{"compound": "a-SiO₂/a-InGaZnO₄ stack", "system": "interstitial O (charge 0; 1.7 Å into the amorphous InGaZnO4 from the interface; nearest its centre are O at 0.0 Å, O at 1.4 Å and Ga at 1.9 Å) in a stack", "method": "PBEsol on HSE06 geometries", "remark": "atoms' shifts narrowly missed their lab check; one small model of the interface", "defect-induced initial-state ΔEB(O 1s) for one atom at a distance of 1.4 Å from the defect center [eV]": 0.66, "defect-induced initial-state ΔEB(Ga 2p) for one atom at a distance of 1.9 Å from the defect center [eV]": -0.06, "defect-induced initial-state ΔEB(Zn 2p) for one atom at a distance of 2.0 Å from the defect center [eV]": -0.06, "defect-induced initial-state ΔEB(Zn 2p) for one atom at a distance of 2.7 Å from the defect center [eV]": -0.21, "defect-induced initial-state ΔEB(O 1s) for one atom at a distance of 2.8 Å from the defect center [eV]": -0.16, "defect-induced initial-state ΔEB(Zn 2p) for one atom at a distance of 2.8 Å from the defect center [eV]": -0.33}
{"compound": "a-ZrO₂/a-Al₂O₃ stack", "system": "O vacancy (charge +1; spin moment 1 μB; 5.6 Å into the amorphous ZrO2 from the interface; nearest its centre are O at 2.2 Å, Zr at 2.5 Å and O at 2.6 Å) in a stack", "method": "PBEsol on HSE06 geometries", "remark": "atoms' shifts narrowly missed their lab check; one small model of the interface; includes a wider rearrangement of the stack", "defect-induced O 1s BE shift without final-state effects (one atom 3.3 Å from the defect center, higher signed value of the 2 site types there) [eV]": 0.24, "initial-state O 1s BE shift due to the defect for the atom with the lower of 2 distinct values 3.5 Å from its center [eV]": -0.02, "defect-induced O 1s BE shift without final-state effects (one atom 3.5 Å from the defect center, higher signed value of the 2 site types there) [eV]": 0.10, "defect-induced initial-state ΔEB(Zr 3d) for one atom at a distance of 3.6 Å from the defect center [eV]": 0.10, "defect-induced initial-state ΔEB(O 1s) for one atom at a distance of 3.6 Å from the defect center [eV]": 0.06}
{"compound": "a-Al₂O₃/a-InGaZnO₄ stack", "system": "O vacancy with added H (charge +3; 0.4 Å into the amorphous InGaZnO4 from the interface; nearest its centre are H at 0.0 Å, O at 1.0 Å and O at 2.3 Å) in a stack", "method": "PBEsol on HSE06 geometries", "remark": "atoms' shifts narrowly missed their lab check; one small model of the interface; includes a wider rearrangement of the stack; an unsure alignment; atoms move off their sites; the passivant doesn't stay bonded at the defect", "defect-induced initial-state ΔEB(O 1s) for one atom at a distance of 2.7 Å from the defect center [eV]": 0.50, "defect-induced initial-state ΔEB(Zn 2p) for one atom at a distance of 2.8 Å from the defect center [eV]": 0.63, "defect-induced initial-state ΔEB(Al 2p) for one atom at a distance of 2.9 Å from the defect center [eV]": 0.47, "defect-induced initial-state ΔEB(Al 2p) for one atom at a distance of 3.0 Å from the defect center [eV]": 1.47, "defect-induced initial-state ΔEB(O 1s) for one atom at a distance of 3.0 Å from the defect center [eV]": -0.21, "defect-induced initial-state ΔEB(In 3d) for one atom at a distance of 3.1 Å from the defect center [eV]": 0.46}